| Formula | Space group | System | Theory | Remark | Result |
|---|---|---|---|---|---|
| Li2Si | R-3m | r2SCAN structure | r²SCAN + Boltzmann transport with a constant mean free path | this method missed its lab check; so anisotropic that a polycrystal's value can lie far from the mean | ordinary Hall effect (OHE) coefficient in a weak a-axis magnetic field at 295 K (negative for electrons) -3.98 ×10⁻¹⁰ m³/C; ordinary Hall resistivity per unit field ρH/B at 295 K for weak B along c (negative for electron-like conduction) -1.97 ×10⁻¹⁰ m³/C; orientation-averaged normal Hall coefficient at 295 K (low field, negative for n-type conduction) -3.31 ×10⁻¹⁰ m³/C |
| amorphous Ga2O3 | - | Ga atom (neighbours O at 1.86, 1.93, 1.95, 1.96 and 2.00 Å; nearest metal Ga at 2.81 Å; 2.33 Å from the defect) at interstitial H (charge +1; as a hydroxyl; nearest metals Ga at 2.3 Å, Ga at 2.3 Å, Ga at 2.8 Å, Ga at 2.8 Å and Ga at 3.2 Å) | LAK ΔSCF on r²SCAN geometries | not checked against measurements; a learned potential made the glass; without the cell's charged background, about 0.2 eV higher per unit of positive charge | Ga 2p binding energy relative to the average for gallium in the defect-free film 0.57 eV |
| reaction Co(tmeda)* → Co(CH3N(CH3)CH2CHN(CH3)CH3)* + H* on Al/Co-terminated CoAl(110) | - | tmeda: tetramethylethylenediamine | harmonic transition-state theory on optB88-vdW//rev-vdW-DF2 | the same calculation in rev-vdW-DF2 missed its lab check on barriers; the barrier may be too low, as DFT didn't follow the whole path | log10 of the forward rate constant in s⁻¹ at 200 °C 3.1; log10 of the forward rate constant in s⁻¹ at 300 °C 4.9; log10 of the forward rate constant in s⁻¹ at 400 °C 6.1; log10 of the site-normalized backward rate constant in s⁻¹ at unit coverages, 300 °C 5.3 |
| oxygen vacancy complexed with nitrogen in the vicinity of the interface of amorphous Al2O3 with bixbyite-type In2O3(001) | - | 4.7 Å into the bixbyite In2O3 from interface 1 | HSE06 hybrid DFT | one site in one model; shallow levels aren't counted | stable charge state with the Fermi level at the valence band maximum of bixbyite In2O3 3 e; stable charge state with the Fermi level at the conduction band minimum of bixbyite In2O3 -1 e |
| gaseous BH2F | - | name: fluoroborane | ωB97X-D3(BJ) | - | E_ZPE 0.615 eV |
| indium(III) phosphide | - | substitutional germanium on the indium site (GeIn), charge +1 | r2SCAN meta-GGA | - | Ge off-site displacement Δr 0.00 Å |
| gas-phase bond fission of Te(CF3)Cl yielding Te(CF3) + Cl | - | - | ωB97M-V//ωB97X-D3(BJ) | not checked against measurements | ΔE_diss(0 K) 2.54 eV |
| monoclinic hafnia | P2_1/c | substitutional cobalt on the hafnium site (CoHf), charge 0, spin 5/2, about C1 symmetry, nucleus: O with 1 Co at 2.06 Å and 3 Hf at 2.12 to 2.22 Å, 2.06 Å from the atom with the most spin | HSE06 hybrid DFT | a lower, rearranged state exists | isotropic part of the ¹⁷O hyperfine tensor -10.8 MHz; anisotropic part b of the ¹⁷O hyperfine interaction (A∥ = a_iso + 2b) -2.97 MHz; eQV_zz/h at the ¹⁷O nucleus -1.84 MHz; electric field gradient asymmetry parameter 0.48; local spin population from Voronoi analysis 0.085 electrons; s-orbital spin population in the atom's PAW sphere 0.007 electrons |
| Al(Me-amd)(CH3)2 adsorbed on Ni(111) | - | Me-amd: N,N'-dimethylacetamidinate | rev-vdW-DF2 | this method missed its lab check | adsorption energy (negative values indicate binding) -1.80 eV; formation energy (reference phases: Al(s), CH4(g), NH3(g), H2(g)) 2.79 eV |
| hydroxylated ZrO2(-111) in the monoclinic phase, with 4.5 bridging OH/nm² | - | reaction O-H* + HfCl4 → O-HfCl3* + HCl at a full inhibitor layer of aniline (bound by aniline + OH* → C6H6N* + H2O; 2.3 per nm²), 1.33 nm² cell | ωB97M-V//r²SCAN+rVV10 | not checked against measurements; an unconfirmed saddle | energy of the transition state with respect to the separated reactants -2.08 eV; transition-state destabilization by the inhibitor (positive if raised), inhibited minus uninhibited surface at their respective best sites 0.33 eV |
| bare TiN(100) | - | O atom (bonded to C, and to Ti of the surface; accepting an H bond from O) of intact adsorbed acetylacetone (enol), coverage 0.86 per nm² | PBEsol ΔSCF on r²SCAN+rVV10 geometries | not checked against measurements | core-level O 1s binding-energy shift (relative to O bonded to C in gaseous Hacac, after adding the adsorbate-free surface's work function) -3.01 eV |
| aqueous cleavage of the Si-F bond of Si(OSiH3)3-F (a cluster model of fluorinated SiO2) by water | - | 3 further explicit waters, in pure water, associative path | ωB97M-V/C-PCM//B3LYP-D4 | this method missed its lab check | Gibbs energy of the fourth transition state relative to the separated reactants (Si-F breaks and 2 H transfers, 25 °C) 85.1 kJ/mol; Gibbs free energy of the product complex relative to the separated reactants at 25 °C 40.0 kJ/mol |
| bare molybdenum(110) | - | MoO2Cl2 adsorbed on a full inhibitor layer of butylphosphonic acid (bound by BuPO3H2 → PC4H10O3* + ½ H2; 5.9 per nm²), less one molecule per cell,, 1.54 nm² cell, gas at 10 Pa | transition-state theory on rev-vdW-DF2//r²SCAN+rVV10 | not checked against measurements; the adsorbed precursor has a lower state, perhaps behind a barrier; the adsorbed precursor is ionized, so this holds only at about one per cell; the reference layer relaxed to a lower form; with estimated vibrations | base-10 logarithm of the equilibrium fractional coverage of the intact adsorbate at 400 °C, without reactions -6.2 |
| ionization of [IrCl(H2O)5]²⁺ in water to H⁺ and the conjugate base [IrCl(OH)(H2O)4]⁺ | - | - | DLPNO-CCSD(T)/CBS//B3LYP-D4 plus ωB97M-V/SMD solvation with no outer waters and a literature proton hydration energy | the same calculation in ωB97M-V/SMD missed its lab check; the method's mean absolute error on like measurements is 4.4 log units; a structure keeps a stray imaginary mode | ionisation constant pKa at 25 °C 0.3 |
| zinc-blende Ge$_{0.5}$Si$_{0.5}$ | - | substitutional Ce impurity at the Ge site | HSE06 hybrid DFT | a further charge may be stable; not checked against measurements | most positive stable charge state 1 e; minimum stable charge q_min -1 e |
| reactant complex of the gas-phase protolysis Co(tmeda)Cl2 + HCOOH → Co(tmeda)(HCOO)Cl + HCl | - | quartet; tmeda: tetramethylethylenediamine | PW6B95-D3(BJ)//ωB97X-D3(BJ) | not checked against measurements | enthalpy relative to the separated reactants at 298 K -54.5 kJ/mol |
| SiCl4 on GaN(0001) where each top Ga atom carries either OH (three in four) or H2O (one in four) | - | coverage 0.95 per nm², intact | RPA@PBEsol//r²SCAN+rVV10 | not checked against measurements; partly dissociated, with a bond stretched by over 18%; the slab has an unscreened polarization field; the surface is metastable, as it has a lower form; at best metastable, as a reacted form is lower in r2SCAN+rVV10; a bond of the surface opens | E_ads (negative for stable adsorption) -0.27 eV |
| the gas-phase reaction BCl2(NHEt) → BCl2(NH2) + C2H4 | - | - | ωB97M(2)//PBE0-D3(BJ) | not checked against measurements | enthalpy of activation, ΔH‡, at T = 298 K for one step 348.7 kJ/mol |
| gas-phase reaction WOBr3 → WBr3 + O | - | - | ωB97M(2)//PBE0-D3(BJ) | not checked against measurements | ΔH_rxn at 298 K 697.4 kJ/mol |
| La-doped wurtzite GaN with La on 16.7% of cation sites | - | stress-free, one quasi-random Ga40La8N48 cell | r²SCAN+rVV10 | - | average Bader charge per Ga atom 1.63 e; average Bader charge per La atom 1.85 e; average Bader charge per N atom -1.66 e |
| amorphous InGaZnO4 | - | O atom (bonded to 2 In and 2 Ga; 3.23 Å from the defect) at an O vacancy (charge +2; the missing O was bonded to 2 In, 1 Ga and 1 Zn; nearest metals Ga at 2.2 Å, Zn at 2.4 Å, In at 2.4 Å, In at 3.0 Å and Zn at 3.4 Å) | HSE06 on r²SCAN geometries | such values missed their lab check; a learned potential made the glass | oxygen-17 quadrupolar coupling C_Q 3.24 MHz |
| bare Mo(110) versus methylated amorphous SiO2 (a model of SiOCH), with 2.8 Si-CH3 and 1.4 OH per nm² | - | initial uptake of bis(ethylcyclopentadienyl)ruthenium after the inhibitor butanal (100 Pa; a layer with a one-molecule gap in each cell wherever it stays), precursor at 10 Pa | transition-state theory on optB88-vdW//r²SCAN+rVV10 (no better than guessing on published processes) | r2SCAN+rVV10 missed its lab check on sticking probabilities; first steps on ideal surfaces, not a film's selectivity; one patch of a glass that a learned potential made; the slab may have a lower form; this approach missed its lab check on selectivity; uptake on Mo(110) may be too high; uptake on SiOCH may be too high | log10 of the ratio of the uptake rate on Mo(110) to that on SiOCH at 250 °C 0.3; log10 of the ratio of the uptake rate on Mo(110) to that on SiOCH at 350 °C -0.5 |
| silicon | Fd-3m | Si-site Ge impurity at the Frank partial bounding an extrinsic stacking fault, Burgers vector 1/3⟨111⟩, line along ⟨110⟩, fault plane (111), core structure: 5/7 ring, with every atom fourfold, one defect per 15.4 Å of line | HSE06 on r²SCAN geometries | not checked against measurements | thermodynamically stable defect charge state at the core, midgap Fermi level 0.00 e; equilibrium charge state q in the bulk for EF = E_VBM + Eg/2 0.00 e |
| β-silicon nitride | - | complex of substitutional carbon on the silicon site and substitutional aluminum on the silicon site (CSi–AlSi), charge 0, C1 symmetry, local vibrational mode: the 3rd highest of 3, mostly of atoms other than the defect's C, in a phonon gap | PBEsol at r²SCAN's lattice | its lab check passed, but had no case like this; may lie within the host's longitudinal optical band | ν_harm 757 cm-1 |
| an extra Mo atom in porous organosilicate glass (SiCOH) with two methyl groups to three Si | - | charge +2, Fermi level at mid-gap, mean over cells' lowest sites | r²SCAN+rVV10 on r²SCAN geometries | not checked against measurements; the glass is a bond-switching model | dissolution energy relative to bulk Mo 5.97 eV; solution energy relative to an isolated Mo atom -0.01 eV |
| neodymium-doped ZrO2 in the polar Pca2_1 phase, Nd on 6.25% of cation sites with compensating V_O on 1.56% of O sites | - | (001) film at +2% biaxial strain, one quasi-random Zr30Nd2O63 cell | r²SCAN+rVV10 | - | volumetric mass density 5.905 g/cm^3; effective polar phonon wavenumber 274 cm-1 |
| Ir(111), with a quarter layer of O in fcc hollows (2×2) | - | surface Ir atom (bonded to O and 9 Ir, and to Hf of the adsorbate; 1.3 Å below the adsorbate-free surface's top heavy atom) beside reacted HfI4 (split into HfI3 (on Ir and O) and I (on Ir)), coverage 0.98 per nm² | r²SCAN+rVV10 | other products may be lower | iridium–oxygen bond length 2.09 Å; shortest Ir–Ir bond length 2.63 Å; Ir-Ir bond length (max) 2.76 Å; Ir(surface)-Hf(adsorbate) bond distance 2.75 Å |
| Ag + Hg system (two neutral atoms in free space) | - | lowest electronic state found, spin-unrestricted | scalar-relativistic r²SCAN | - | mean-square total spin ⟨S²⟩ at a distance of 1.5 Å 0.76; mean-square total spin ⟨S²⟩ at a distance of 1.6 Å 0.76; mean-square total spin ⟨S²⟩ at a distance of 1.8 Å 0.76; mean-square total spin ⟨S²⟩ at a distance of 2 Å 0.76; mean-square total spin ⟨S²⟩ at a distance of 2.2 Å 0.76; mean-square total spin ⟨S²⟩ at a distance of 2.4 Å 0.76 |
| clean (0001) surface of ruthenium | - | C atom (bonded to 3 H and Si; one of 2 alike) of intact adsorbed SiMe2(NMe2)2, coverage 0.99 per nm² | r²SCAN ΔSCF on r²SCAN+rVV10 geometries | not checked against measurements; the hole is probably overscreened in this small cell | work-function-corrected C 1s BE shift (adsorbate-free surface Φ added) relative to C bonded to 3 H and Si in gas-phase Me2Si(NMe2)2 -0.02 eV; final-state (screening) part of the C 1s shift (relative to C bonded to 3 H and Si in gaseous SiMe2(NMe2)2, after adding the adsorbate-free surface's work function) -2.30 eV |
| gas-phase reaction GeCl2(OiPr)2 → GeCl2(OiPr) + OiPr | - | - | PBE0-D3(BJ) | not checked against measurements | bond dissociation enthalpy, ΔH_298 347.0 kJ/mol; ΔS of reaction at T = 298 K and p = 1 bar 204 J/(mol K) |
| second transition state in the aqueous oxidation of the Si-H bond of SiH(SiH3)2-H (a cluster model of silicon) by H2O2 with F⁻ | - | 3 further explicit waters, etchant at 1 mol/L, its parts already together, multistep oxidation; at this point: H-O forms, Si-H breaks, O-O breaks and H transfer | ωB97M-V/SMD//B3LYP-D4 | - | WBI of the Si–H bond to the leaving group 0.57; IAO net charge q(Si) of the central atom 0.53 e; intrinsic atomic orbital (IAO) charge of the departing hydrogen -0.21 e |
| isolated Mo_ad on Ti(0001) (biaxial tension, ε = 1.5%) | - | - | transition-state theory on r²SCAN+rVV10 with PBEsol's prefactor | not checked against measurements; functionals disagree on its spin; only a scale, as the barrier is under 3 kT | per-path rate constant for hopping in the lowest-barrier direction at 25 °C 1e+11 s⁻¹; per-path rate constant for hopping in the lowest-barrier direction at 100 °C 1.8e+11 s⁻¹; per-path rate constant for hopping in the lowest-barrier direction at 250 °C 3.6e+11 s⁻¹; per-path rate constant for hopping in the lowest-barrier direction at 400 °C 5.2e+11 s⁻¹ |